DFT results

Q: What does HISS give for near-interfacial V_O in an amorphous La2O3/SiO2 bilayer, both layers amorphous (2.4 Å into the amorphous La2O3 from interface 1, total charge 0, reaction: the O vacancy + H2 → 2 H on its cations) (remark: one path at one site in one model; a lower spin state wasn't relaxed; not checked against measurements)?
A: The FS energy referenced to the separated reactants, neutral site and gas-phase H2 is -1.60 eV.